DFT results

[r²SCAN] tetragonal La2Ni4AlSn3 (No. 115): aluminum 3p occupation number per atom = 2.2, Al 3p-band center vs. EF (occupied states) = -2.86 eV, tin 5s occupation number per atom = 1.4, Sn 5s-band center vs. EF (occupied states) = -7.75 eV, tin 5p occupation number per atom = 3.0, Sn 5p-band center vs. EF (occupied states) = -2.82 eV